Simulation summary

Oxygen at the phosphorus position (O_P) in BaZnPF [P4/nmm] (at the defect's most favorable μ limit) was studied in r²SCAN with HSE06 band edges, where its formation energy at the VBM for charge state +1 equals 1.04 eV, its formation energy at the VBM for charge state 0 equals 2.25 eV and its formation energy at the VBM for charge state -1 equals 3.61 eV.
Within r²SCAN with HSE06 band edges, interstitial hydrogen (H_i) in Sr-hardystonite (strontium zinc silicate) (at the defect's most favorable μ limit) is found to have a formation energy at the VBM for charge state +1 of -1.65 eV and a formation energy at the VBM for charge state -1 of 5.95 eV.
Interstitial lithium (Li_i) in celestine (strontium sulfate) [Pnma] (at the defect's most favorable μ limit) was studied in r²SCAN with HSE06 band edges (remark: further charges may be stable), where its formation energy at the VBM for charge state +1 equals -3.28 eV.
Antisite calcium on the antimony sublattice (Ca_Sb) in weberite-type calcium pyroantimonate (Wyckoff 4d, x = 0.25, y = 0.25, z = 0.75, most favourable chemical potentials for this defect) was studied in r²SCAN with HSE06 band edges (remark: further charges may be stable), where its formation energy at the VBM for charge state -1 equals 7.44 eV, its formation energy at the VBM for charge state -2 equals 8.17 eV and its formation energy at the VBM for charge state -3 equals 10.14 eV.
Tellurium at the antimony position (Te_Sb) in Nb2Ir2GaSb [I-42d] (at the defect's most favorable μ limit) was studied in r²SCAN with HSE06 band edges (remark: further charges may be stable), where its formation energy at the VBM for charge state +1 equals -0.38 eV and its formation energy at the VBM for charge state 0 equals 0.59 eV.
Lanthanum at the strontium position (La_Sr) in Sr2TaN3 [Cmc21] (at the defect's most favorable μ limit) was studied in r²SCAN with HSE06 band edges (remark: further charges may be stable), where its formation energy at the VBM for charge state +1 equals -2.32 eV.
Within r²SCAN with HSE06 band edges, vanadium at the zinc position in CdZnGe2P4 [I-4] (at the defect's most favorable μ limit) (remark: further charges may be stable) is found to have a formation energy at the VBM for charge state +2 of 0.81 eV, a formation energy at the VBM for charge state +1 of 0.44 eV, a formation energy at the VBM for charge state 0 of 1.32 eV, a formation energy at the VBM for charge state -1 of 3.06 eV, a formation energy at the VBM for charge state -2 of 5.20 eV and a formation energy at the VBM for charge state -3 of 7.66 eV.
Within r²SCAN with HSE06 band edges, an oxygen-site vacancy (V_O) in melilite-type Ba2MgGe2O7 (4e site at (0.36, 0.86, 0.73), most favorable growth conditions for the defect) (remark: further charges may be stable) is found to have a formation energy at the VBM for charge state +1 of -1.68 eV and a formation energy at the VBM for charge state 0 of 0.55 eV.